{"compound": "Nb3Ga2", "space_group": "P4/mbm", "system": "(100) surface, 3.5 Å film", "method": "DFT (PBE)", "workfunction [eV]": 4.21}